{"formula": "Sc3AuO(001) slab", "sg": "Imma", "xc": "r²SCAN", "γ_surf [J m-2]": 1.72}